Computed values

formula  case  method  remark  shift caused by doping in the lowest of the levels split from the top of the valence band [eV]  spectral weight in the lowest-energy level arising from valence band edge splitting [%]  Ev(doped) − Ev(undoped) for the second-lowest sublevel of the split edge [eV]  Bloch spectral weight of the second level of the split VBM in order of increasing energy [%]
GaN (P63mc) with Se on 6.25% of the N sites (2.7×10²¹ cm⁻³)  periodic array of neutral dopants, at the undoped r2SCAN lattice, no spin-orbit coupling  HSE06 on r²SCAN geometries  not checked against measurements; its carriers are neither clearly free nor bound  -0.367  40  0.319  54